Calculations on Ca4SeTe3 (space group Cmmm) with LDA yield a volume per atom of 28.5 Å³/atom.
With LDA, we obtain for monoclinic ordered Cu₂Sn₀.₅Si₀.₅S₃ (space group #8) ((001) plane strained biaxially by -2.4%) a volume per atom of 17.2 Å³/atom.
With PET-OMAD-S (machine-learned potential), we obtain for tetragonal Cu₅AuIn₂ (space group #139) a C44 of 56.11 GPa, a polycrystalline Poisson's ratio ν (Hill average) of 0.357, a longitudinal sound velocity v_l (polycrystalline) of 3.984 km/s, an isotropic aggregate V_S of 1.878 km/s and a Debye characteristic temperature from elastic data of 258.6 K.
With HSE06, we obtain for tetragonal LaTi₂PdRh (space group #107) a compression modulus of 111 GPa.
With r²SCAN, we obtain for tetragonal NaGaSe₂ (space group #122) an a of 6.635 Å, a c of 9.601 Å, a density of 3.940 g cm⁻³, an average nearest-neighbor distance ⟨d_NN⟩ of 2.531 Å and an average bond length from Ga to its 4 closest atoms of 2.409 Å.
With HSE06, we obtain for TiRu3 (space group P63/mmc) a density of states within about 0.2 eV of the Fermi energy of 0.916 states/eV per atom.
Calculations on orthorhombic LaYAl₂ (space group #38) (same cell size and shape as LaYGa₂) with HSE06 yield a density of states within about 0.2 eV of the Fermi energy of 0.590 states/eV per atom and a ⟨v_F⟩ of 2.770 10⁵ m/s.
Calculations on monoclinic Ag₂CdSiSe₃Te (space group #8) ((100) plane strained biaxially by +3%, remaining dimensions unchanged) with PET-OMAD-S (machine-learned potential) (remark: without LO-TO splitting) yield a highest Γ-point phonon frequency of 363 cm^-1.
With LDA, we obtain for orthorhombic ZrAgAl (space group #38) a density of states within about 0.4 eV of the Fermi energy of 0.687 states/eV per atom.
Calculations on monoclinic Nb₂Cu (space group #11) with PBEsol (remark: without LO-TO splitting) yield a highest Γ-point phonon frequency of 235 cm^-1.
With HSEsol+SOC, we obtain for tetragonal TaVPt₂Al₂ (space group #115) a volume per atom of 17.1 Å³/atom.
With rVV10, we obtain for monoclinic aluminium monosulfide (AlS) (space group #12) a maximum zone-centre vibrational frequency of the computational cell of 481.0 cm^-1.
With PBEsol, we obtain for tetragonal BeOsGe (space group #107) (same cell size and shape as BeOsSi) (remark: without LO-TO splitting) a highest Γ-point phonon frequency of 544 cm^-1.
Calculations on rhombohedral Bi₃InS₆ (space group #160) ((0001) plane strained biaxially by +1.5%) with rVV10 (remark: without LO-TO splitting) yield a highest Γ-point phonon frequency of 250 cm^-1.
With HSE06, we obtain for orthorhombic Al₄TiSnO₁₀ (space group #38) a volume per atom of 10.5 Å³/atom.
Calculations on monoclinic NbTi₃Si₄ (space group #6) with PBEsol yield a volume per atom of 14.6 Å³/atom.